Within rev-vdW-DF2, a 4-layer stack of H-MoTe2 in AbA BaB AbA BaB stacking (anion positions in capital letters, lowest atomic plane first) (remark: not checked against measurements) is found to have a mean electrostatic potential at the atomic positions in layer 2 referenced to that in layer 1 (bottom layer counted first) of 9.4 mV, a mean electrostatic potential at the atomic positions in layer 3 referenced to that in layer 2 (bottom layer counted first) of 0.0 mV and a mean electrostatic potential at the atomic positions in layer 4 referenced to that in layer 3 (bottom layer counted first) of -9.4 mV.
Within RPBE//rev-vdW-DF2, HCN* → CN* + H* on the Si-terminated TaSi2(10-12) surface (remark: not checked against measurements; the surface itself rearranges) is found to have a surface reaction energy ΔE, each adsorbate in its own cell of 0.42 eV.
Within r2SCAN, an O atom (neighbours Ga at 1.82 Å (which has 4 O), Zn at 1.95 Å (4 O), In at 2.02 Å (6 O), In at 2.61 Å (6 O); 3.82 Å from the defect) at an O vacancy (charge +2; the missing O was bonded to 1 In, 1 Ga and 1 Zn; nearest metals Zn at 2.3 Å, In at 3.3 Å, Ga at 3.3 Å and In at 3.6 Å) in reduced-density amorphous InGaZnO4 (ρ = 4.75 g cm⁻³) (remark: not checked against measurements; a learned potential made the glass; without the cell's charged background, about 0.2 eV higher per unit of positive charge; with the core hole its sign may differ) is found to have an initial-state O 1s core-level binding energy shift relative to the O average in the defect-free film of 0.01 eV and an initial-state O 1s core-level shift (CLS) from the same atom's binding energy in the pristine structure of 0.50 eV.
Within PBEsol, monoclinic P21/c HfO2 with 6.25% cation-site Er doping and 1.56% of O sites vacant for charge compensation (epitaxially strained to the (111) plane of the polar phase at 0% biaxial strain, in its own lowest-energy orientation, single Hf30Er2O63 SQS) (remark: not checked against measurements; the monoclinic phase is strongly distorted) is found to have a short lattice constant of the pseudocubic cell of 5.073 Å, a length of the middle pseudocubic axis of 5.175 Å and a longest pseudocubic lattice parameter of 5.380 Å.
the In–Ba pair (neutral atoms, isolated) (lowest-energy state found, ratio of the interatomic potential to the unscreened nuclear repulsion) was studied in scalar-relativistic r²SCAN (remark: not checked against measurements), where its ratio of the interatomic potential to the unscreened nuclear Coulomb repulsion at 0.35 Å equals 0.0869, its ratio of the interatomic potential to the unscreened nuclear Coulomb repulsion at 0.4 Å equals 0.0695, its ratio of the interatomic potential to the unscreened nuclear Coulomb repulsion at 0.45 Å equals 0.0562, its ratio of the interatomic potential to the unscreened nuclear Coulomb repulsion at 0.5 Å equals 0.0460, its ratio of the interatomic potential to the unscreened nuclear Coulomb repulsion at 0.6 Å equals 0.0307 and its ratio of the interatomic potential to the unscreened nuclear Coulomb repulsion at 0.7 Å equals 0.0212.
Within PBE0-D3(BJ)//ωB97X-D3(BJ), electron-impact ion-pair formation from gas-phase NbCl5(OH2) giving NbCl4(OH2)⁺ and Cl⁻ (remark: not checked against measurements) is found to have a 0 K thermochemical limit for the reaction of 6.80 eV.
Within r²SCAN-D4//ωB97X-D3(BJ), the gas-phase dissociative ionization e⁻ + GaMe3(C2H4) → GaMe3 + C2H4⁺ + 2 e⁻ (remark: not checked against measurements) is found to have a 0 K thermochemical limit for the reaction of 10.42 eV.
La,Ta-codoped polar orthorhombic HfO2 (Pca2₁) with 3.12% La and 3.12% Ta on the cation sites (stress-free, Hf30LaTaO64 SQS supercell, one configuration) was studied in PBEsol (remark: not checked against measurements), where its Hill-averaged bulk modulus equals 214 GPa and its G_H equals 109 GPa.